Simulation summary

tetragonal Bi4AlMn4 (space group No. 87), element: Cu by r²SCAN => calculated Eg (Cu-filled) 0.00 eV